Computed values

We ran PBEsol on the neutral V$_\text{Rh}$ defect in RhNi$_3$Ge$_4$ [Pm, #6] (32-atom supercell, elemental reference states) and found that its defect formation energy is 1.77 eV.

We ran PET-OMAD-S (machine-learned potential) on the neutral P$_\text{i}$ defect in InGa$_5$P$_6$ [R3, #146] (24-atom supercell, elemental reference states) and found that its defect formation energy is 2.71 eV.

We ran MACE-MPA-0 (machine-learned potential) on a neutral S-on-Mo antisite (next to 5 S and 1 Se) in TiMo3S7Se [Pm] (24-atom cell, from the pure elements) (remark: doubtful: it includes the strain energy of another functional's geometry) and found that its defect formation energy is 5.27 eV.

When the neutral F$_\text{i}$ defect in Ag$_2$HgSe$_2$ [C2/m, #12] (35-atom supercell, elemental reference states) is calculated with optPBE-vdW (remark: doubtful: it includes the strain energy of another functional's geometry), the defect formation energy is -1.76 eV.

We ran N12 on the neutral V$_\text{Ba}$ defect in ordered Ba$_{0.5}$Sr$_{0.5}$Ge [Pmc2$_1$, #26] (32-atom supercell, elemental reference states) (remark: doubtful: it includes the strain energy of another functional's geometry) and found that its defect formation energy is 2.17 eV.

When the neutral V$_\text{Ga}$ defect in Ba$_2$GaSi$_3$ [Fmmm, #69] (24-atom supercell, elemental reference states) is calculated with PBEsol, the defect formation energy is 0.92 eV.

When the neutral V$_\text{Mn}$ defect in H$_2$MnAsO$_5$ [C2/c, #15] (36-atom supercell, elemental reference states) is calculated with PBEsol (remark: not the ground state), the defect formation energy is 5.24 eV.

We ran MACE-MPA-0 (machine-learned potential) on the neutral Rb$_\text{Au}$ defect in Rb$_3$K$_2$AuBi$_2$ [R$\bar{3}$m, #166] (32-atom supercell, elemental reference states) and found that its defect formation energy is 1.82 eV.

We ran PBEsol on the neutral V$_\text{In}$ defect (11-fold site) in Zr$_2$In$_9$ [P$\bar{3}$, #147] (33-atom simulation cell, In-rich chemical potentials) (remark: doubtful) and found that its defect formation energy is 0.48 eV.

We ran PBEsol on the neutral V$_\text{Sn}$ defect (site 2 of 6) in ordered Sn$_{0.375}$Ge$_{0.4375}$Si$_{0.1875}$ [Pm, #6] (32-atom supercell, elemental reference states) (remark: doubtful) and found that its defect formation energy is 1.48 eV.

When the neutral Sc$_\text{Y}$ defect (site 3 of 3) in Y$_3$Sc$_5$N$_8$ [P2/m, #10] (32-atom supercell, elemental reference states) is calculated with PBEsol, the defect formation energy is -0.52 eV.

When a neutral Hg interstitial in Hg3Zn5S4Te4 [Pm] (32-atom cell, from the pure elements) is calculated with rev-vdW-DF2 (remark: doubtful: it includes the strain energy of another functional's geometry), the defect formation energy is 1.90 eV.

When the neutral Se$_\text{P}$ defect in Y$_8$GaP$_3$Se$_4$ [R$\bar{3}$m, #166] (32-atom supercell, elemental reference states) is calculated with PET-OMAD-S (machine-learned potential), the defect formation energy is -0.38 eV.

When the neutral Ru$_\text{Al}$ defect (next to 6 Al, 4 Cu and 4 Ru) in Ru$_2$Co$_2$CuAl$_5$ [P4/mmm, #123] (40-atom supercell, elemental reference states) is calculated with PBEsol, the defect formation energy is 1.98 eV.

We ran MS0 on the neutral V$_\text{Te}$ defect (4-fold site) in Sc$_3$Te$_4$ [Pbam, #55] (28-atom simulation cell, Sc-rich chemical potentials) (remark: doubtful: it includes the strain energy of another functional's geometry) and found that its defect formation energy is 1.36 eV.

When the neutral H$_\text{i}$ defect in Sc$_4$GaAl$_3$N$_8$ [Cm, #8] (32-atom supercell, elemental reference states) is calculated with PBEsol, the defect formation energy is 1.56 eV.